When polar orthorhombic (Pca21) HfO2 with 75% Zr on the cation sites, the dopants filling adjacent cation planes in turn, normal to the a axis (stress-free, Zr24Hf8O64 cell, uniform polarization reversal with the polar and spacer layers swapping roles) is calculated with r2SCAN+rVV10 (remark: this method missed its lab check; another path to the same state is lower; real films switch at far lower fields), the forward intrinsic coercive field (maximum-slope estimate from the switching path) is 17.3 MV/cm and the theoretical intrinsic coercivity from the steepest slope of the polarization-reversal path, backward is 17.1 MV/cm.
We ran GGA-PBEsol on magnesium-doped Hf0.5Zr0.5O2 in the polar Pca2_1 phase, Mg on 3.12% of cation sites with compensating V_O on 1.56% of O sites ((111) film at +3% biaxial strain, one quasi-random Zr16Hf15MgO63 cell, uniform polarization reversal with oxygen crossing the cation planes, through Pbcm) (remark: the same calculation in r2SCAN+rVV10 missed its lab check; real films switch at far lower fields) and found that its forward intrinsic coercive field (maximum-slope estimate from the switching path) is 16.9 MV/cm and its theoretical intrinsic coercivity from the steepest slope of the polarization-reversal path, backward is 16.6 MV/cm.
We ran LDA on Si-doped polar orthorhombic ZrO2 (Pca2₁) with Si on 6.25% of cation sites ((111) film at -1% biaxial strain, one quasi-random Zr30Si2O64 cell, uniform polarization reversal with the polar and spacer layers swapping roles) (remark: the same calculation in r2SCAN+rVV10 missed its lab check; real films switch at far lower fields) and found that its forward intrinsic coercive field (maximum-slope estimate from the switching path) is 8.6 MV/cm and its theoretical intrinsic coercivity from the steepest slope of the polarization-reversal path, backward is 8.1 MV/cm.
We ran r²SCAN on wurtzite GaN with Zn on 16.7% of the cation sites and Hf on 16.7% of the cation sites (stress-free, one quasi-random Ga32Zn8Hf8N48 cell, uniform polarization reversal through the layered hexagonal structure) (remark: the same calculation in r2SCAN+rVV10 missed its lab check; real films switch at far lower fields) and found that its forward intrinsic coercive field (maximum-slope estimate from the switching path) is 24.4 MV/cm and its theoretical intrinsic coercivity from the steepest slope of the polarization-reversal path, backward is 25.6 MV/cm.